DFT results

reaction Rh(acac)(cod)* → Rh(CH3C(O)CHC(CH2)O)(cod)* + H* on Rh(111) precovered with 4.5 C2H5 per nm², 1.57 nm² cell, acac: acetylacetonate, cod: 1,5-cyclooctadiene by harmonic transition-state theory on optB88-vdW//rev-vdW-DF2 (remark: the same calculation in rev-vdW-DF2 missed its lab check on clean surfaces' barriers; may be too fast, as any rise to the separated fragments isn't counted) -> log10 of the forward rate constant in s⁻¹ (200 °C) 1.8, log10 of the forward rate constant in s⁻¹ (300 °C) 3.7, log10 of the forward rate constant in s⁻¹ (400 °C) 5.0, log10 of the reaction probability per collision from the gas (300 °C, if the layer doesn't block it) -5.5
the reaction Ir(EtCp)(cod)* → Ir(EtCp)* + cod* on Ir(211) precovered with 7.7 NH per nm², 1.82 nm² cell, cod: 1,5-cyclooctadiene by harmonic transition-state theory on r2SCAN+rVV10//rev-vdW-DF2 (remark: the same calculation in rev-vdW-DF2 missed its lab check on clean surfaces' barriers; an adsorbed state may be short-lived; the path may rise further; only an estimate, as no saddle converged; may be too fast, as any rise to the separated fragments isn't counted) -> log10 of the forward rate constant in s⁻¹ (200 °C) -12.9, log10 of the forward rate constant in s⁻¹ (300 °C) -8.3, log10 of the forward rate constant in s⁻¹ (400 °C) -5.1